DFT (r2SCAN) predicts that Sr<sub>2</sub>Ir<sub>3</sub>ZnGa<sub>4</sub> [P-4m2] has a resistivity times mean free path along worst axis of 27.3 ×10⁻¹⁶ Ω m².